First-principles data

1. trigonal In$_{2}$NP (space group P3m1, no. 156), v$_{\mathrm{P}}^{0}$ (site 1 of 2), 32-atom supercell, referenced to the pure elements: DFT-LDA (remark: doubtful: it includes the strain energy of another functional's geometry) defect formation energy 1.24 eV
2. trigonal VHfTaC$_{3}$ (space group P3m1, no. 156): r²SCAN density of states N(E) averaged over approximately E$_{F}$ ± 0.4 eV 0.353 states/eV per atom
3. tetragonal Rh$_{4}$Zn$_{3}$Sb (space group I4/mmm, no. 139): GGA-PBEsol elastic modulus C$_{33}$ 292.5 GPa, elastic modulus C$_{44}$ 99.45 GPa, ν$_{VRH}$ 0.312, longitudinal sound velocity v$_{l}$ (polycrystalline) 5.368 km/s, isotropic aggregate V$_{S}$ 2.804 km/s, Debye temperature (elastic) 388.0 K
4. trigonal SrLa$_{2}$(10-10) slab (space group P-3m1, no. 164), 6.6 Å thin film: r²SCAN+SOC WF 2.71 eV
5. hexagonal Ba$_{4}$Ta$_{2}$O$_{9}$ (space group P6$_{3}$/m, no. 176), Sn$_{\mathrm{Ta}}$, 1 of 4 replaced: DD-RSH-CAM calculated largest energy gap near the Fermi level 4.806 eV, calculated ε(lowest unoccupied) − ε(highest occupied) 1.264 eV, net magnetic moment of the simulation cell (spin only) 1 Bohr magnetons, highest spin moment of any atom 0.325 Bohr magnetons
6. trigonal ordered Ge$_{0.5}$Si$_{2.5}$C(11-20) slab (space group P3m1, no. 156), 5.0 Å thin film: mBEEF WF 5.44 eV
7. orthorhombic BiAsS$_{3}$(010) slab (space group Pnma, no. 62), 3.8 Å thin film: r²SCAN EA 3.33 eV
8. tetragonal Rb$_{2}$K$_{2}$OBr$_{2}$(100) slab (space group I4/mmm, no. 139), 10.3 Å thin film: DFT-LDA ionization energy 2.45 eV
9. SrReO3 (space group C2/m), (110) surface, 15.6 Å film: GGA-PBEsol EA 2.85 eV
10. Mg2C (space group Fm-3m), Sn substituting for Mg, 1 in 32: r²SCAN a-axis length 5.437 angstrom, mean dopant–neighbour distance over the 4 closest atoms 2.317 angstrom, relative variation of the volume per atom 0.789 %
11. triclinic ordered Mg$_{0.25}$Zn$_{0.625}$Cd$_{0.125}$Se (space group P1, no. 1), two dopants in close proximity: r²SCAN+D4 energy of the pair relative to the two isolated defects -0.059 eV
12. ZrIn2, (001) film, about 14 Å thick, with Zn for the outermost In: LDA (VWN) density of states N(E) averaged over approximately E$_{F}$ ± 0.2 eV 0.558 states/eV per atom
13. tetragonal Rb$_{3}$ZnH$_{5}$ (space group I4/mcm, no. 140), Sb$_{\mathrm{Zn}}$, 1 of 4 replaced: r²SCAN+rVV10 net magnetic moment of the simulation cell (spin only) 1 Bohr magnetons, highest spin moment of any atom 0.232 Bohr magnetons
14. TiPt6Sn (space group P4/mmm), Al substituting for Sn, 1 in 4: GGA-PBEsol substitutional energy -1.36 eV
15. monoclinic ruthenium dioxide (space group C2/m, no. 12): SevenNet-0 (machine-learned potential) ΔH$_{f}$ -0.94 eV/atom [experiment: RuO2 (P42/mnm): formation enthalpy -305 kJ/mol]
16. ZrGe2O6, (10-11) film, about 12 Å thick (on the ordered crystal's own axes): DFT-LDA ionization energy 7.37 eV
17. Si5C (space group P2/m): GGA-PBEsol density of states N(E) averaged over approximately E$_{F}$ ± 0.4 eV 0.137 states/eV per atom
18. KLiZnTe2 (space group C2/m), (110) surface, 8.3 Å film: GGA-PBEsol specific surface energy 0.42 J m⁻²
19. trigonal AcScTeO$_{6}$ (space group P312, no. 149), Sc$_{\mathrm{i}}^{0}$, calculated in a cell of 27 atoms: r²SCAN maximum change in position of a host atom 0.626 angstrom
20. HfZrSnS6 (space group R3): SevenNet-l3i5+D3(BJ) (machine-learned potential) elastic modulus C$_{44}$ 14.61 GPa, ν$_{VRH}$ 0.259
21. monoclinic FeTi$_{2}$Si$_{2}$(010) slab (space group C2/m, no. 12), 3.7 Å thin film: r²SCAN+rVV10 WF 4.58 eV
22. Ag4Sn3Se8 (space group R-3m), neutral Sn vacancy, 30-atom cell: rev-vdW-DF2 density of states N(E) averaged over approximately E$_{F}$ ± 0.4 eV 0.374 states/eV per atom
23. orthorhombic BaAuGe$_{2}$ (space group Cmcm, no. 63): SevenNet-0 (machine-learned potential) ΔH$_{f}$ -0.56 eV/atom
24. Ag4Cu3Al (space group R3m), (11-20) surface, 4.2 Å film: GGA-PBEsol specific surface energy 1.33 J m⁻²
25. monoclinic Cs$_{2}$WO$_{2}$F$_{4}$ (space group C2/m, no. 12): r²SCAN+D3(BJ) calculated largest energy gap near the Fermi level 2.831 eV, calculated ε(lowest unoccupied) − ε(highest occupied) 2.831 eV
26. Pt5Pd3 (space group P4/mmm), (110) surface, 3.9 Å film: r²SCAN+rVV10 WF 5.62 eV
27. tetragonal MgAl$_{2}$Se$_{4}$ (space group I-4, no. 82), Al$_{\mathrm{i}}^{0}$, calculated in a cell of 35 atoms: r²SCAN net magnetic moment of the simulation cell (spin only) 1 Bohr magnetons, highest spin moment of any atom 0.245 Bohr magnetons
28. tetragonal ordered Ga$_{0.2}$Al$_{0.8}$N(110) slab (space group I4/m, no. 87), 9.1 Å thin film: r²SCAN+D4 ionization energy 5.04 eV
29. Cu2HgSnTe4 (space group I-42m), Be substituting for Cu, 1 in 8: HSE (remark: doubtful: it includes the strain energy of another functional's geometry) substitutional energy 0.50 eV
30. orthorhombic Pt$_{4}$NiAl$_{2}$Co$_{3}$ (space group Amm2, no. 38): EAM (force field) compression modulus 193 GPa
31. orthorhombic Y$_{5}$Rh$_{2}$Au (space group Fmmm, no. 69): DFT-LDA density of states N(E) averaged over approximately E$_{F}$ ± 0.4 eV 0.913 states/eV per atom
32. tetragonal Au$_{2}$In$_{2}$SnSb (space group P-4m2, no. 115), Ge$_{\mathrm{Sb}}$, 1 of 4 replaced: DFT-LDA density of states N(E) averaged over approximately E$_{F}$ ± 0.4 eV 0.414 states/eV per atom